First-principles data

Calculations on orthorhombic ordered Sc0.375Ga0.375Al0.25N (space group No. 35) with r²SCAN yield an a of 6.506 angstrom, a b of 6.520 angstrom and a lattice parameter c of 9.212 angstrom.
Calculations on a (11-20)-oriented surface of rhombohedral SrPdGa2 (space group No. 166) (8.6 Å film) with r²SCAN yield a workfunction of 3.42 eV.
Calculations on the (010) surface of Cu2HgSiSSe3 (space group Cm) (8.0 Å film) with LDA yield a surface energy per unit area of 0.67 J/m2.
With PBEsol, we obtain for a (11-20)-oriented surface of hexagonal Ta4ZnGaC2 (space group No. 187) (7.7 Å film) a surface energy per unit area of 2.93 J/m2.
With BEEF-vdW, we obtain for the point defect K_Ta in WC-type TaN (1 in 18) (remark: doubtful: it includes the strain energy of another functional's geometry) a substitution energy E_sub of 7.08 eV.
With vdW-DF3-opt2, we obtain for the (100) surface of AuTlS2 (space group P4/mbm) (14.8 Å film) a surface energy per unit area of 0.29 J/m2.
With LAK, we obtain for the point defect Ni_P (site 3 of 4) in beta-ZnP2 (space group No. 14) (1 in 16) (remark: doubtful: it includes the strain energy of another functional's geometry) a substitution energy E_sub of 2.40 eV.
Calculations on a (11-20)-oriented surface of trigonal ordered In0.75Al0.25Sb (space group No. 156) (6.8 Å film) with r²SCAN yield a calculated lowest direct band-gap energy E_dir of 0.874 eV.